formula; space group; theory; highest magnetic moment on any atom [μB]; saturation magnetisation μ_0M_s [T]; magnitude of the spin polarisation P at the Fermi energy [%]; energy of the lowest non-ferromagnetic order relative to the ferromagnetic state [meV per magnetic atom]
GdAg6Zn; Fm-3m; r²SCAN; 7.13; 0.00; 0.0; -12